First-principles data

compound; system; functional; remark; result
gaseous MoCl2(NH2); name: amidodichloromolybdenum; G0W0@ωB97X-D3(BJ)//ωB97X-D3(BJ); not checked against measurements; "binding energy of occupied level 1 (counted from the highest, with levels of like energy grouped) 8.7 eV; binding energy of occupied level 2 (counted from the highest, with levels of like energy grouped) 9.3 eV; binding energy of occupied level 3 (counted from the highest, with levels of like energy grouped) 9.3 eV; binding energy of occupied level 4 (counted from the highest, with levels of like energy grouped) 10.8 eV; binding energy of occupied level 5 (counted from the highest, with levels of like energy grouped) 11.7 eV; binding energy of occupied level 6 (counted from the highest, with levels of like energy grouped) 11.7 eV"
gaseous In(CF3)3; name: tris(trifluoromethyl)indium; G0W0@ωB97X-D3(BJ)//ωB97X-D3(BJ); -; binding energy of occupied level 1 (counted from the highest, with levels of like energy grouped) 11.4 eV